BLYP gives AgLiNaF6 (P-31c) (remark: doubtful: it includes the strain energy of another functional's geometry) a formation energy per atom of -2.00 eV/atom.

BEEF-vdW gives AgScGe2 (P4/nmm) a formation energy per atom of -0.30 eV/atom.

GGA-PBEsol predicts that CdZnZr4O (P-1) has a formation energy per atom of -0.91 eV/atom.

r2SCAN-L predicts that CdGe2 (R-3m) has a formation energy per atom of 0.22 eV/atom.

r²SCAN predicts that SnAg2CaSe4 (I-42m) has a formation energy per atom of -0.74 eV/atom.

PET-OMat-S (machine-learned potential) predicts that AgV5Nb3 (Imm2) has a formation energy per atom of 0.13 eV/atom.

rev-vdW-DF2 predicts that Ca5Se2I6 (C2/m) has a formation energy per atom of -1.82 eV/atom.

PET-OMat-S (machine-learned potential) predicts that Al5Mn3 (Cmmm) has a formation energy per atom of -0.24 eV/atom.

PET-OMAD-S (machine-learned potential) predicts that Ga2ZnBa (Cmcm) has a formation energy per atom of -0.36 eV/atom.

mBEEF gives InNi2Cu2Y (P-4m2) (remark: doubtful: it includes the strain energy of another functional's geometry) a formation energy per atom of -0.35 eV/atom.

GGA-PBEsol gives PbTaY (P4/nmm) a formation energy per atom of -0.19 eV/atom.

HSE gives ordered Ti0.75Zr0.25O2 (P-42m) (remark: doubtful: it includes the strain energy of another functional's geometry) a formation energy per atom of -3.19 eV/atom.

HSE gives A15 niobium-germanium (Pm-3n) (remark: doubtful: it includes the strain energy of another functional's geometry) a formation energy per atom of -0.40 eV/atom.

r²SCAN predicts that Ni4LaSb2 (R-3m) has a formation energy per atom of -0.45 eV/atom.

MACE-MPA-0 (machine-learned potential) gives Y3Mg5 (I4/mmm) a formation energy per atom of -0.09 eV/atom.

TPSS gives GaFeMnW (P-43m) (remark: doubtful: it includes the strain energy of another functional's geometry) a formation energy per atom of -0.11 eV/atom.

DFT-LDA predicts that Al4Rh3Pt (Im-3m) has a formation energy per atom of -1.05 eV/atom.

SevenNet-0 (machine-learned potential) predicts that ordered ZrW0.5Mo0.5S4 (Pmm2) (remark: doubtful: it includes the strain energy of another functional's geometry) has a formation energy per atom of -1.05 eV/atom.

MACE-MPA-0 (machine-learned potential) predicts that PdAu3Sn6 (P3m1) has a formation energy per atom of -0.23 eV/atom.

r²SCAN gives Sr2Bi2O2Se3 (C2/m) a formation energy per atom of -1.70 eV/atom.

MACE-MPA-0 (machine-learned potential) gives PbSi5 (Fmm2) a formation energy per atom of 0.27 eV/atom.

GGA-PBEsol gives ZnRuBa2N (P4/mmm) a formation energy per atom of -0.29 eV/atom.

rSCAN gives NbHfPb2O6 (P4/mmm) (remark: doubtful: it includes the strain energy of another functional's geometry) a formation energy per atom of -2.48 eV/atom.

SevenNet-0 (machine-learned potential) gives Pt2SnS4Se2 (P3m1) (remark: doubtful: it includes the strain energy of another functional's geometry) a formation energy per atom of -0.33 eV/atom.